First-principles data

cubic SrTiO3 (Pm-3m) with Sb/(Sb+Ti) = 12.5% (2.1×10²¹ cm⁻³), periodic array of neutral dopants, at the undoped r2SCAN lattice / DFT (r2SCAN) (remark: not checked against measurements; forms that distort the whole host were lower) / mean linear lattice strain if the cell were freed 0.395 % / linear lattice strain per dopant density 1.88 Å³ / calculated change in the band gap from the dopants' lattice strain alone -0.027 eV
MgZnO2 (Pmc21) with Al on 6.25% of the Zn sites (1.3×10²¹ cm⁻³), ordered alloy, periodic array of neutral dopants, at the undoped r2SCAN lattice / DFT (r2SCAN) (remark: not checked against measurements) / mean linear lattice strain if the cell were freed 0.016 % / lattice strain along a if the cell were freed -0.015 % / lattice strain along b if the cell were freed -0.001 % / lattice strain along c if the cell were freed 0.065 % / linear lattice strain per dopant density 0.12 Å³ / calculated change in the band gap from the dopants' lattice strain alone -0.003 eV
GaN (space group P63mc) doped with 2.7×10²¹ cm⁻³ In (6.25% of the Ga sublattice), periodic array of neutral dopants, at the undoped r2SCAN lattice / DFT (r2SCAN) (remark: not checked against measurements) / mean linear lattice strain if the cell were freed 0.692 % / lattice strain along c if the cell were freed 0.684 % / lattice strain perpendicular to c if the cell were freed 0.695 % / linear lattice strain per dopant density 2.52 Å³ / calculated change in the band gap from the dopants' lattice strain alone -0.139 eV
β-Ga2O3 (space group C2/m) doped with 3.2×10²¹ cm⁻³ Bi (8.33% substitution on the Ga sublattice), periodic array of neutral dopants, site beside 6 O, at the undoped r2SCAN lattice / DFT (r2SCAN) (remark: not checked against measurements) / mean linear lattice strain if the cell were freed 1.648 % / lattice strain along a if the cell were freed 1.161 % / lattice strain along b if the cell were freed 2.481 % / lattice strain normal to a and b if the cell were freed 1.302 % / linear lattice strain per dopant density 5.19 Å³ / calculated change in the band gap from the dopants' lattice strain alone -0.396 eV
In-doped Si3Ge (P-4m2, 3.12% of Ge sites substituted, 3.8×10²⁰ cm⁻³), ordered alloy, periodic array of neutral dopants, at the undoped r2SCAN lattice / DFT (r2SCAN) (remark: not checked against measurements) / mean linear lattice strain if the cell were freed 0.126 % / lattice strain along c if the cell were freed 0.192 % / lattice strain perpendicular to c if the cell were freed 0.093 % / linear lattice strain per dopant density 3.34 Å³ / calculated change in the band gap from the dopants' lattice strain alone 0.003 eV
wurtzite CdS (P6₃mc) in which 2.78% of the Cd sites hold Al, a dopant density of 5.5×10²⁰ cm⁻³, periodic array of neutral dopants, at the undoped r2SCAN+rVV10 lattice / DFT (r2SCAN) (remark: not checked against measurements) / mean linear lattice strain if the cell were freed -0.070 % / lattice strain along c if the cell were freed 0.074 % / lattice strain perpendicular to c if the cell were freed -0.142 % / linear lattice strain per dopant density -1.27 Å³ / calculated change in the band gap from the dopants' lattice strain alone 0.001 eV
2H-phase MoSe2 (P63/mmc) with 6.25% substitution of I for Se (dopant density 2.0×10²¹ cm⁻³), bulk layered crystal, periodic array of neutral dopants, at the undoped r2SCAN+rVV10 lattice / r2SCAN+rVV10 (remark: not checked against measurements; rough, as the carriers share unlike valleys) / mean linear lattice strain if the cell were freed 0.582 % / lattice strain along c if the cell were freed 1.047 % / lattice strain perpendicular to c if the cell were freed 0.350 % / linear lattice strain per dopant density 2.88 Å³ / calculated change in the band gap from the dopants' lattice strain alone 0.046 eV
MgZnO2 (Pmc2₁) with 6.25% In substitution for Zn (1.3×10²¹ cm⁻³), ordered alloy, periodic array of neutral dopants, at the undoped r2SCAN lattice / DFT (r2SCAN) (remark: not checked against measurements) / mean linear lattice strain if the cell were freed 0.470 % / lattice strain along a if the cell were freed 0.431 % / lattice strain along b if the cell were freed 0.523 % / lattice strain along c if the cell were freed 0.457 % / linear lattice strain per dopant density 3.55 Å³ / calculated change in the band gap from the dopants' lattice strain alone -0.046 eV
AlSb (F-43m) at 6.25% Te occupancy of the Sb site (1.1×10²¹ Te atoms per cm³), periodic array of neutral dopants, at the undoped r2SCAN+rVV10 lattice / DFT (r2SCAN) (remark: not checked against measurements; rough, as the carriers share unlike valleys) / mean linear lattice strain if the cell were freed 0.004 % / linear lattice strain per dopant density 0.04 Å³ / calculated change in the band gap from the dopants' lattice strain alone 0.000 eV
α-Ga2O3 (R-3c) with Cl on 4.17% of the O sites (2.6×10²¹ cm⁻³), periodic array of neutral dopants, at the undoped r2SCAN lattice / DFT (r2SCAN) (remark: not checked against measurements) / mean linear lattice strain if the cell were freed 1.540 % / lattice strain along c if the cell were freed 1.601 % / lattice strain perpendicular to c if the cell were freed 1.510 % / linear lattice strain per dopant density 5.94 Å³ / calculated change in the band gap from the dopants' lattice strain alone -0.516 eV
C2/m β-Ga2O3 with 1.11% S substitution on the O sublattice (6.3×10²⁰ dopants/cm³), periodic array of neutral dopants, site beside 3 Ga (1 of them tetrahedral), at the undoped r2SCAN lattice / DFT (r2SCAN) (remark: not checked against measurements) / mean linear lattice strain if the cell were freed 0.237 % / lattice strain along a if the cell were freed 0.050 % / lattice strain along b if the cell were freed 0.244 % / lattice strain normal to a and b if the cell were freed 0.417 % / linear lattice strain per dopant density 3.73 Å³ / calculated change in the band gap from the dopants' lattice strain alone -0.057 eV
2H-WSe2 (P63/mmc) with O on 6.25% of the Se sites (2.0×10²¹ cm⁻³), bulk layered crystal, periodic array of neutral dopants, at the undoped r2SCAN+rVV10 lattice / r2SCAN+rVV10 (remark: not checked against measurements) / mean linear lattice strain if the cell were freed -0.646 % / lattice strain along c if the cell were freed 0.255 % / lattice strain perpendicular to c if the cell were freed -1.096 % / linear lattice strain per dopant density -3.20 Å³ / calculated change in the band gap from the dopants' lattice strain alone 0.023 eV
beryllium-doped GaSb (F-43m) with a dopant concentration of 5.5×10²⁰ atoms/cm³ (3.12% of the gallium replaced), periodic array of neutral dopants, at the undoped r2SCAN+rVV10 lattice / DFT (r2SCAN) / mean linear lattice strain if the cell were freed -0.285 % / linear lattice strain per dopant density -5.18 Å³